First-principles data

Within LC-ωPBE-D3(BJ)/SMD//B3LYP-D4 with no outer waters, the aqueous conversion of [Sn(HO2)2(OH)2(H2O)2] (octahedral, singlet, ligand bound by 2 O, protonated at O ×2) to [Sn(HO2)2(OH)2(H2O)] (trigonal bipyramidal, singlet, ligand bound by 2 O, protonated at O ×2) (balanced by liquid water; ligand, in any protonation state: peroxide) (remark: not checked against measurements) is found to have a ΔG⦵ at 25 °C of 13.2 kJ/mol.